Formula, Space group, Case, Theory, Remark, Result
EuPdP, P63/mmc, -, DFT-r2SCAN, -, ΔHf -1.2 eV atom⁻¹
YF3, P-3c1, "(10-11) surface, outermost layer 2 F, subsurface F, from the bulk band edges", DFT-r2SCAN, -, valence band maximum below the vacuum level 10.5 eV
Ba2P2Se6, P21/c, "Cl_Se, on the 4e position, fractional coordinates 0.15, 0.2, 0.96", DD-RSH-CAM, further charges may be stable, trap level Et − Ev (1-/1+) 1.79 eV; trap depth Ec − Et (1-/1+) 1.82 eV
Ca4Sb2S, I-42d, "(110) surface, outermost layer Ca (out of CaSb), subsurface Ca, Sb (out of CaSb) and S", r2SCAN+rVV10, -, displacement of surface calcium atoms away from the middle of the slab -0.97 Å
Y3ZrO6, R-3, "(21-31) surface, outermost layer O, subsurface Zr, from the bulk band edges", DFT-HSE06, -, electron affinity (EA) 2.5 eV
Mg6ZrO8, Fm-3m, "(100) surface, outermost layer O, subsurface Mg4O2, from the bulk band edges", DFT-HSE06, -, valence band maximum below the vacuum level 6.5 eV
CeMg, P4/mmm, "(001) surface, ending in half a plane of Mg over Ce", DFT-r2SCAN, -, mean tensile surface stress (τ11 + τ22)/2 0.7 N/m
Si2(CN2)N2, Aea2, Cr_C, r2SCAN with HSE06 band edges, -, trap level Et − Ev (2-/1-) 4.21 eV; trap depth Ec − Et (2-/1-) 1.57 eV; trap level Et − Ev (3-/2-) 5.18 eV; trap depth Ec − Et (3-/2-) 0.59 eV